1. InN$_{2}$Sc (space group Pm), -1.5% uniaxial deformation along [100]: GGA-PBEsol strain energy 2.757 meV atom⁻¹, σ$_{uniaxial}$ (tensile > 0) -4.831 GPa
2. GeO$_{4}$Zr (space group Cmmm), -1% uniaxial deformation along [010]: rigid-ion Morse (force field) strain energy 2.035 meV atom⁻¹, σ$_{uniaxial}$ (tensile > 0) -5.967 GPa
3. MoPZr (space group P$\bar{6}$2m), (0001) biaxial strain, ε = +0.8%: GGA-PBE (remark: doubtful: it includes the strain energy of another functional's geometry) strain energy -3.892 meV atom⁻¹
4. C$_{2}$ScTa (space group P6$_{3}$/mmc), (11$\bar{2}$0) biaxial strain, ε = -1%: PET-OMat-S (machine-learned potential) strain energy 3.166 meV atom⁻¹, average in-plane stress (tensile positive) -4.358 GPa
5. half-Heusler LuNiSb, (111) biaxial strain, ε = +1.2%: DFT-LDA strain energy 3.213 meV atom⁻¹, average in-plane stress (tensile positive) 2.625 GPa
6. AlBiO$_{6}$Sc$_{2}$ (space group R3), (0001) biaxial strain, ε = -2%: GGA-PBEsol strain energy 10.79 meV atom⁻¹, average in-plane stress (tensile positive) -7.532 GPa
7. kesterite-type Cu$_{2}$Se$_{4}$SnZn, (001) biaxial strain, ε = -0.75%: SevenNet-0 (machine-learned potential) strain energy 0.394 meV atom⁻¹, average in-plane stress (tensile positive) -0.351 GPa
8. SSe$_{3}$SnZr, atomically thin sheet, uniaxial ε = +1.2% along the shortest lattice translation: vdW-DF-C09 strain energy 1.151 meV atom⁻¹, uniaxial stress (tension positive) 0.671 N/m
9. ZrSn4S10 (space group P-3m1), +0.8% biaxial strain in the (0001) plane: PBE+D3(BJ) strain energy 1.256 meV atom⁻¹, average in-plane stress (tensile positive) 1.167 GPa
10. chalcopyrite CuInSe$_{2}$ (space group I$\bar{4}$2d), +1.6% uniaxial deformation along [110]: PBE+D4 strain energy 1.137 meV atom⁻¹, σ$_{uniaxial}$ (tensile > 0) 0.939 GPa
11. Ba3FeN3 (space group P63/m), -4.5% biaxial strain in the (0001) plane, other dimensions held: MACE-MPA-0 (machine-learned potential) strain energy 33.94 meV atom⁻¹, average in-plane stress (tensile positive) -5.928 GPa
12. SnGe7Si4 (space group P3m1), +3% biaxial strain in the (0001) plane: GFN1-xTB (tight binding) strain energy 17.34 meV atom⁻¹, average in-plane stress (tensile positive) 3.656 GPa
13. AlBN$_{2}$ (space group P$\bar{4}$m2), -1.5% equibiaxial strain in (001), other strain components zero: GGA-PBEsol strain energy 7.903 meV atom⁻¹, average in-plane stress (tensile positive) -9.706 GPa
14. Ag$_{2}$In$_{2}$SSe$_{3}$ (space group C2), -0.75% uniaxial deformation along [100]: GGA-PBE strain energy 0.155 meV atom⁻¹, σ$_{uniaxial}$ (tensile > 0) -0.212 GPa
15. Co$_{2}$Fe$_{2}$N (space group P4/mmm), (001) biaxial strain, ε = +1.6%: MACE-MPA-0 (machine-learned potential) strain energy 5.032 meV atom⁻¹, average in-plane stress (tensile positive) 4.722 GPa
16. CdI2, sheet, +4% biaxial strain in its plane: vdW-DF2 strain energy 16.30 meV atom⁻¹, mean normal membrane stress (tension positive) 1.041 N/m
17. Te-I, (0001) biaxial strain, ε = +1.5%: DFT-LDA strain energy 2.033 meV atom⁻¹, average in-plane stress (tensile positive) 0.695 GPa
18. GaInO$_{4}$Zn (space group R3m), (0001) biaxial strain, ε = +0.8%: PET-MAD-S 1.6 (machine-learned potential) strain energy 1.208 meV atom⁻¹, average in-plane stress (tensile positive) 2.100 GPa
19. MoNbSSe$_{3}$ (space group P3m1), (0001) biaxial strain, ε = +3%: r2SCAN+rVV10 (remark: doubtful: it includes the strain energy of another functional's geometry) strain energy 4.074 meV atom⁻¹
20. AlAsInP (space group Pmm2), (001) biaxial strain, ε = +1.5%: PW91 strain energy 3.068 meV atom⁻¹, average in-plane stress (tensile positive) 1.385 GPa
21. YAg4In (space group F-43m), -1.5% biaxial strain in the (001) plane: DFT-LDA strain energy 4.196 meV atom⁻¹, average in-plane stress (tensile positive) -2.434 GPa
22. 3C-CSi (space group F$\bar{4}$3m), (001) biaxial strain, ε = +1.5%: GFN1-xTB (tight binding) strain energy 5.429 meV atom⁻¹, average in-plane stress (tensile positive) 5.076 GPa
23. sinoite (N$_{2}$OSi$_{2}$), +2% equibiaxial strain in (100), other strain components zero: PBE+D3(BJ) strain energy 8.078 meV atom⁻¹, average in-plane stress (tensile positive) 5.546 GPa
24. Cr3TaCN3 (space group P3m1), +1.6% uniaxial strain along [0001], other dimensions held: PET-MAD-S 1.6 (machine-learned potential) strain energy 4.702 meV atom⁻¹, σ$_{uniaxial}$ (tensile > 0) 10.27 GPa
25. Ca4Bi2O (space group I4/mmm), +3% uniaxial strain along [001]: PBE+D3(BJ) strain energy 5.366 meV atom⁻¹, σ$_{uniaxial}$ (tensile > 0) 2.108 GPa
26. Hf$_{2}$S$_{8}$TiZr (space group P2/m), under +3.38% shear between [010] and [001]: PET-OMAD-S+D3(BJ) (machine-learned potential) strain energy 1.447 meV atom⁻¹, shear stress 0.695 GPa
27. MoSe$_{7}$TeW$_{3}$ (space group P3m1), +1% uniaxial deformation along [1$\bar{1}$00]: rev-vdW-DF2 strain energy 0.968 meV atom⁻¹, σ$_{uniaxial}$ (tensile > 0) 1.639 GPa
28. CdS$_{2}$Zn (space group P3m1), -1.2% uniaxial deformation along [1$\bar{1}$00]: PET-OMat-S (machine-learned potential) strain energy 0.626 meV atom⁻¹, σ$_{uniaxial}$ (tensile > 0) -0.726 GPa
29. MgO (space group Fm-3m), +2.4% biaxial strain in the (111) plane: PET-OMAD-S (machine-learned potential) strain energy 12.58 meV atom⁻¹, average in-plane stress (tensile positive) 8.458 GPa
30. S$_{4}$SnZr (space group P2/m), -2% uniaxial deformation along [001]: PBE+D3(BJ) strain energy 2.305 meV atom⁻¹, σ$_{uniaxial}$ (tensile > 0) -1.687 GPa
31. In3GaP4 (space group R3m), +3% uniaxial strain along [0001], other dimensions held: GFN1-xTB (tight binding) strain energy 8.555 meV atom⁻¹, σ$_{uniaxial}$ (tensile > 0) 3.554 GPa
32. Cd$_{6}$HgTe$_{7}$ (space group R3m), +1.5% uniaxial deformation along [0001]: Stillinger-Weber (force field) strain energy 1.362 meV atom⁻¹, σ$_{uniaxial}$ (tensile > 0) 0.878 GPa